With DFT-PBE, we obtain for a neutral Ba monovacancy (V_Ba) in BaSrPI (R3m, No. 160) (28-atom supercell, elemental reference states) (remark: doubtful: it includes the strain energy of another functional's geometry) a formation energy of 4.37 eV.
Calculations on a neutral Ti monovacancy (V_Ti) in TiTaSi4 (titanium tantalum silicide) (F222, No. 22) (48-atom supercell, elemental reference states) with DFT-r2SCAN yield a formation energy of 4.00 eV.
Calculations on a neutral O monovacancy (V_O) (site 1 of 3) in GeSi3O8 (Cmmm, No. 65) (24-atom supercell, elemental reference states) with AM05 (remark: doubtful: it includes the strain energy of another functional's geometry) yield a formation energy of 5.03 eV.
With SevenNet-0 (machine-learned potential), we obtain for a neutral Fe monovacancy (V_Fe) (site 2 of 2) in Fe-Pt-Ni compound Fe2Pt3Ni3 (Pmm2, No. 25) (32-atom supercell, elemental reference states) a formation energy of 1.15 eV.
Calculations on a neutral H interstitial in Al3GaN4 (Pm-3m) (32-atom cell, from the pure elements) with SevenNet-l3i5 (machine-learned potential) yield a formation energy of 2.22 eV.
Calculations on a neutral Te-on-Sb antisite (site 2 of 3) in BiSb3SeTe5 (Cm) (30-atom cell, from the pure elements) with r2SCAN+D4 (remark: doubtful: it includes the strain energy of another functional's geometry) yield a formation energy of 0.98 eV.
With DFT-PBEsol, we obtain for a neutral O monovacancy (V_O) (6-fold site) in BaPbZr2O6 (barium lead zirconium oxide) (Amm2, No. 38) (30-atom supercell, elemental reference states) a formation energy of 6.33 eV.
With DFT-PBE, we obtain for the neutral O self-interstitial (O_i) in palladinite (palladium oxide) (Pd-rich case, periodic cell with 32 atoms) a formation energy of 2.82 eV.
With DFT-PBE, we obtain for a neutral Cd vacancy in CdS (I-4m2) (under +2% of biaxial strain in the (001) plane, 32-atom cell, Cd-rich) a formation energy of 4.10 eV.
With DFT-r2SCAN, we obtain for the neutral Ni self-interstitial (Ni_i) in PdNiGe2 (palladium nickel germanide) (Pmn21, No. 31) (32-atom supercell, elemental reference states) (remark: doubtful: it includes the strain energy of another functional's geometry) a formation energy of 0.45 eV.
Calculations on a neutral Ti monovacancy (V_Ti) in BST50 (Pm, No. 6) (30-atom supercell, elemental reference states) with DFT-PBEsol yield a formation energy of 15.02 eV.
Calculations on a neutral O vacancy (site 4 of 6) in CdZnO2 (Cm) (36-atom cell, from the pure elements) with SevenNet-0 (machine-learned potential) yield a formation energy of 3.15 eV.
Calculations on a neutral Cu monovacancy (V_Cu) in Cu-Al compound CuAl5 (Cmmm, No. 65) (Al-rich case, periodic cell with 36 atoms) with rev-vdW-DF2 (remark: doubtful: it includes the strain energy of another functional's geometry) yield a formation energy of 0.56 eV.
With DFT-PBEsol, we obtain for a neutral W monovacancy (V_W) (site 3 of 3) in W3MoO12 (tungsten molybdenum oxide) (P4, No. 75) (32-atom supercell, elemental reference states) a formation energy of 17.04 eV.
With PET-MAD-S 1.6 (machine-learned potential), we obtain for a neutral Sn monovacancy (V_Sn) in Sc-Li-Sn compound ScLiSn (F-43m, No. 216) (24-atom supercell, elemental reference states) a formation energy of 3.42 eV.
With DFT (LDA), we obtain for the neutral O self-interstitial (O_i) in stishovite (silica) (P42/mnm, No. 136) (Si-rich case, periodic cell with 24 atoms) (remark: doubtful: it includes the strain energy of another functional's geometry) a formation energy of 9.05 eV.
With DFT-PBE, we obtain for a neutral Si vacancy in diamond cubic Si (Fd-3m) (32-atom cell, from the pure elements) (remark: doubtful: it includes the strain energy of another functional's geometry) a formation energy of 3.55 eV. Experiment gives Si (Fd-3m) a vacancy formation energy of 3.6 eV (EPR).
Calculations on a neutral Sb vacancy (next to 3 Cd and 1 Sn) in CdSnSb2 (P3m1) (36-atom cell, from the pure elements) with PET-MAD-S 1.6 (machine-learned potential) yield a formation energy of 1.00 eV.
Calculations on a neutral Se vacancy (site 2 of 3) in Ga4TeSe3 (P3m1) (32-atom cell, from the pure elements) with rev-vdW-DF2 (remark: doubtful: it includes the strain energy of another functional's geometry) yield a formation energy of 2.79 eV.
Calculations on the neutral Se self-interstitial (Se_i) in Pb2SSe (R-3m, No. 166) (28-atom supercell, elemental reference states) with PET-OMat-S (machine-learned potential) yield a formation energy of 1.53 eV.
Calculations on a neutral Sb monovacancy (V_Sb) in half-Heusler yttrium platinum antimonide (24-atom supercell, elemental reference states) with PET-OMAD-S (machine-learned potential) yield a formation energy of 3.90 eV.
With DFT-r2SCAN, we obtain for a neutral Hf antisite on the Sn site (Hf_Sn) (site 2 of 2) in HfSnO4 (hafnium tin oxide) (Cm, No. 8) (36-atom supercell, elemental reference states) (remark: doubtful: it includes the strain energy of another functional's geometry) a formation energy of -6.01 eV.
Calculations on a neutral O vacancy (site 2 of 3) in Ba3Zr2O7 (I4/mmm) (24-atom cell, from the pure elements) with DFT-PBE (remark: doubtful: it includes the strain energy of another functional's geometry) yield a formation energy of 6.29 eV.
With DFT-PBEsol, we obtain for a neutral Nb monovacancy (V_Nb) in TiNbC (titanium niobium carbide) (P3m1, No. 156) (27-atom supercell, elemental reference states) a formation energy of 4.81 eV.